First-principles data

| Formula | System | Theory | Remark | Result |
|---|---|---|---|---|
| amorphous GaZnO_x (Ga/Zn = 1/1) | O atom (neighbours Ga at 1.82 Å (which has 4 O), Zn at 1.92 Å (4 O), Zn at 1.97 Å (4 O); 2.42 Å from the defect) at interstitial H (charge 0; as H on metal; nearest metals Zn at 1.8 Å, Zn at 1.9 Å, Zn at 2.2 Å, Zn at 2.6 Å and Zn at 2.8 Å) | r2SCAN meta-GGA | a learned potential made the glass; the structure isn't a minimum in HSE06; this form is never the stable one in HSE06 | net s spin on the atom (in its PAW sphere) 0.005 electrons; net p spin on the atom (in its PAW sphere) 0.096 electrons |
| amorphous In-Zn oxide (In:Zn = 1:3) | Zn atom (neighbours O at 1.91, 1.97, 2.04 and 2.41 Å; H at 1.81 Å; nearest metal Zn at 2.83 Å; 1.81 Å from the defect) at an O vacancy holding two H (charge +1; as two H on metals; the missing O was bonded to 1 In and 3 Zn; nearest metals In at 1.9 Å, Zn at 2.1 Å, Zn at 2.2 Å, Zn at 2.4 Å and In at 3.3 Å) | r2SCAN meta-GGA | a learned potential made the glass; the structure isn't a minimum in HSE06; this form is never the stable one in HSE06 | net s spin on the atom (in its PAW sphere) -0.012 electrons; net p spin on the atom (in its PAW sphere) 0.000 electrons; net d spin on the atom (in its PAW sphere) 0.062 electrons |
| amorphous InGaO_x (In/Ga = 1/5) | In atom (neighbours O at 2.08, 2.11, 2.15, 2.19 and 2.44 Å; nearest metal Ga at 3.15 Å; 4.59 Å from the defect) at an O vacancy (charge +1; the missing O was bonded to 4 Ga; nearest metals Ga at 1.9 Å, Ga at 2.1 Å, Ga at 2.4 Å, Ga at 2.4 Å and Ga at 3.2 Å) | r2SCAN meta-GGA | a learned potential made the glass; this form is never the stable one in HSE06 | net s spin on the atom (in its PAW sphere) 0.008 electrons; net p spin on the atom (in its PAW sphere) 0.003 electrons; net d spin on the atom (in its PAW sphere) 0.001 electrons |
| amorphous In-Zn oxide (In:Zn = 1:2) | Zn atom (neighbours O at 1.96, 1.99, 2.03, 2.11 and 2.20 Å; H at 2.16 Å; nearest metal In at 2.94 Å; 2.16 Å from the defect) at interstitial H (charge 0; as H on metal; nearest metals Zn at 2.2 Å, In at 2.5 Å, In at 2.6 Å, In at 2.9 Å and Zn at 3.0 Å) | HSE06 on r2SCAN geometries | a learned potential made the glass; the structure isn't a minimum in HSE06; this form is never the stable one in HSE06 | net s spin on the atom (in its PAW sphere) -0.005 electrons; net p spin on the atom (in its PAW sphere) -0.003 electrons; net d spin on the atom (in its PAW sphere) 0.016 electrons |